Simulation summary

compound; space group; system; functional; remark; formation energy from the elements [eV per atom]; observed
spinel Mg2SiO4; -; -; DFT-PBEsol; -; -2.88; formation enthalpy = -2133 kJ/mol (γ, 298 K)
Ga5AlN4As2; P3m1; -; TPSS; doubtful: it includes the strain energy of another functional's geometry; -0.21; -
TiCa2SiO6; Fm-3m, cubic; -; r2SCAN+D3(BJ); -; -3.35; -
HgCs2S; Fm-3m, cubic; -; PET-OMAD-S+D3(BJ) (machine-learned potential); -; -0.82; -
TiSnPb2O6; P4mm, tetragonal; -; DFT-PBEsol; doubtful: it includes the strain energy of another functional's geometry; -1.90; -
Ni2Pt2MoTi; C2/m, monoclinic; -; DFT-PBE; -; -0.44; -
SnPbCd; Fmmm, orthorhombic; -; DFT-PBE; doubtful: it includes the strain energy of another functional's geometry; 0.06; -
ordered Hf0.25Zr0.75Se2; Pm, monoclinic; -; MACE-MPA-0 (machine-learned potential); -; -1.26; -
Ag2NaPS4; I-42m, tetragonal; -; LAK; doubtful: it includes the strain energy of another functional's geometry; -0.60; -
AlScO3; P63/mmc, hexagonal; -; DFT (r2SCAN); -; -3.57; -
Mg3Cu2O5; R-3m; -; MACE-MPA-0 (machine-learned potential); -; -1.85; -
ordered YSc0.5In0.5N2; R3m, rhombohedral; -; DFT-PBE; doubtful: it includes the strain energy of another functional's geometry; -1.46; -
SnCuO2; P4mm; -; DFT (r2SCAN); doubtful: it includes the strain energy of another functional's geometry; -0.90; -
ordered PbS0.4Se0.4Te0.2; I-4m2, tetragonal; -; DFT-PBEsol; doubtful: it relaxed to a cell whose proportions differ from the given one's by over 8%; -0.27; -
SiGe5; I-4m2, tetragonal; -; DFT (LDA); -; 0.01; -
MoTa; R-3m, rhombohedral; -; DFT-PBEsol; -; 0.25; -
InGa3Sb4; I-42m; Fmm2 order; PET-OMat-S (machine-learned potential); -; -0.12; -
Ca2Mg4AsBi3; P3m1; -; PET-OMAD-S (machine-learned potential); -; -0.64; -
Al2Sc2YN5; R-3m, rhombohedral; -; DFT-PBE; doubtful: it includes the strain energy of another functional's geometry; -1.45; -
ordered Mg0.25Cd0.25Zn0.5O; R3m, rhombohedral; -; vdW-DF-C09; doubtful: it includes the strain energy of another functional's geometry; -1.88; -
monoclinic AlGaO3; C2/m; -; DFT-PBEsol; -; -2.51; -
MgO; -; -; DFT (r2SCAN); -; -2.97; formation enthalpy = -601.6 kJ/mol
ordered Al0.5In0.5N; R-3m, rhombohedral; -; SevenNet-l3i5 (machine-learned potential); -; -0.33; -
Au3Li2Cl6; C2/m, monoclinic; -; optB88-vdW; -; -0.85; -